compound & functional & 2p core-level shift (CLS) of the right-hand silicon atom [eV] \\
\hline
HO–Si(O)(O)–O–Si–Cl dimers at +1% strain & r²SCAN ΔSCF with a full core hole & 1.73 \\
+1% strained Cl-Si(O)-Si-Br surface dimer & VASP (PBE, half hole) & 0.54 \\